Simulation summary

Formula	Case	Functional	Remark	Result
N-doped tetragonal (P42/nmc) HfO$_2$ with N on 3.12% of anion sites and charge-compensating O vacancies on 1.56% of O sites	lattice-matched to the (111) plane of the polar phase at +2% biaxial strain, in its own lowest-energy orientation, Hf$_{32}$O$_{61}$N$_2$ supercell	DFT (PBEsol)	not checked against measurements; the tetragonal cell is distorted, and is tetragonal only on average	calculated bandgap energy (counting any defect levels) 3.96 eV
Zn/W co-doped rocksalt AlN with 6.25% Zn and 2.08% W on the cation sites	zero pressure, one Al$_{44}$Zn$_3$WN$_{48}$ SQS	HSE06 on r2SCAN+rVV10 geometries	this method missed its lab check	calculated bandgap energy (counting any defect levels) 2.30 eV
vacancy-compensated Er-doped ZrO$_2$ in the antipolar Pbca structure, 18.8% Er on cation sites, 4.69% V_O on O sites	zero pressure, one Zr$_{26}$Er$_6$O$_{61}$ SQS	HSE06 on r2SCAN+rVV10 geometries	not checked against measurements; the antipolar phase is strongly distorted; a more distorted form of the stress-free antipolar phase is lower; 4f levels left out	calculated bandgap energy (counting any defect levels) 5.02 eV
Ba-doped, O-deficient anatase TiO$_2$ (1 Ba_Ti + 1 V_O in 16 f.u.)	most favorable arrangement found, P1 symmetry, no external stress	HSE06 on r2SCAN+rVV10 geometries	not checked against measurements; the anatase cell is partly reconstructed	calculated bandgap energy 3.75 eV